DFT results

At the PBE+D3(BJ) level, Mg2PbIBr5 (No. 6) shows a mean distance from I to its 3 nearest neighbours of 2.898 Å and a mean distance from Br to its 3 nearest neighbours of 2.836 Å.